Simulation summary

gaseous NbF4(OtBu)⁻ (doublet, anion of: (tert-butoxo)tetrafluoroniobium) was studied in ωB97X-D3(BJ), where its maximum Hirshfeld spin population on a single F atom equals 0.06 and its Hirshfeld spin density on the OtBu ligand equals 0.06.